DFT results

With r2SCAN meta-GGA, we obtain for trigonal SnV2O6 (space group #162) a quasi-static Q_LSPR (−ε1/ε2) at 633 nm of 0.00, a reflectance (633 nm) of 13 %, a ⟨ε2^inter⟩ (λ = 800–2500 nm) of 11.1, a mean absorption cross section per unit volume of a small sphere in water at wavelengths from 700 to 1350 nm of 12.4 μm² per μm³ and a mean absorption cross section per unit volume of a small sphere in water at wavelengths from 400 to 700 nm of 3.0 μm² per μm³.